[r²SCAN+rVV10] clean β-Ga₂O₃(010) surface, surface O atom (bonded to H and 2 Ga; 0.1 Å below the adsorbate-free surface's top heavy atom) beside reacted H2S (split into SH (on Ga) and H (on O)), areal coverage of 0.73 per square nanometer (remark: the surface is metastable, as it has a lower form; other products may be lower): oxygen–hydrogen bond length = 0.96 Å, minimum O–Ga bond length = 1.83 Å, longest O–Ga bond length = 2.05 Å